Calculated properties

| Crystal | Symmetry | System | Functional | Remark | Result |
|---|---|---|---|---|---|
| GeBi2Te4 | R3m, #160 | 2D form, 2 layers | r2SCAN+rVV10 | doubtful | electron affinity 5.41 eV |
| CdZnS2 | P3m1 | - | DFT (PBEsol) | - | formation energy -0.70 eV per atom |
| ordered Ge0.375Si0.625 | Pmm2, #25 | Ga substituting for Ge (site 1 of 3), 1 in 12 | DFT (PBE) | - | calculated widest gap near the Fermi level 0.206 eV; calculated gap between filled and empty levels 0.000 eV |
| YSc2AlN4 | C2/m, #12 | - | HSE06 hybrid DFT | - | calculated band gap 1.42 eV |
| ScV3NiN5 | Amm2 | - | DFT (PBEsol) | - | mean distance from Ni to its 3 nearest neighbours 1.760 Å |
| ordered Sn0.5Ge0.5Bi2Te4 | Cm, #8 | - | PBE+D3(BJ) | - | volume 32.3 Å³ per atom |
| ordered W0.5Mo0.5SSe | Pm, #6 | - | PET-OMAD-S+D3(BJ) (machine-learned potential) | without LO-TO splitting | highest zone-center phonon 432 cm⁻¹ |
| KNaSe | F-43m | Sb substituting for Se, 1 in 8 | HSEsol | - | calculated widest gap near the Fermi level 1.419 eV; calculated gap between filled and empty levels 0.000 eV; net spin moment of the cell 1 μB; largest spin moment on one atom 0.485 μB |
| CoBi | P63/mmc, #194 | neutral vacancy on the Co sublattice, 32-atom cell, Co-rich | DFT (PBEsol) | - | formation energy -0.35 eV |
| In2Te2S(010) slab | Cm, #8 | 6.4 Å film | r2SCAN+SOC | doubtful: it includes the strain energy of another functional's geometry | surface energy 0.33 J/m² |
| RuNi | - | (101) thin film, about 8 Å thick ({111} on the underlying cubic axes) | PBE+SOC | - | work function 4.86 eV |
| ordered CdS0.75Se0.25 | Amm2, #38 | - | RPBE | doubtful: it includes the strain energy of another functional's geometry | formation energy -0.61 eV per atom |